DFT results

Within r²SCAN, Hf6ZrTi [Amm2] is found to have a main component Vzz of the EFG tensor at Zr of 4.32 ×10²¹ V/m², a (Vxx − Vyy)/Vzz at the Zr site of 0.11, a Zr quadrupolar coupling constant CQ (absolute value) of 18.4 MHz, a highest zero-field quadrupole resonance frequency of the Zr nuclei of 5.50 MHz, a main component Vzz of the EFG tensor at Ti of 1.61 ×10²¹ V/m² and a (Vxx − Vyy)/Vzz at the Ti site of 0.07.

Within r²SCAN, La4ScZn intermetallic [#123] is found to have a main component Vzz of the EFG tensor at Sc of 0.61 ×10²¹ V/m², a (Vxx − Vyy)/Vzz at the Sc site of 0.00, a Sc quadrupolar coupling constant CQ (absolute value) of 3.26 MHz, a highest zero-field quadrupole resonance frequency of the Sc nuclei of 0.700 MHz, a main component Vzz of the EFG tensor at Zn of -1.37 ×10²¹ V/m² and a (Vxx − Vyy)/Vzz at the Zn site of 0.00.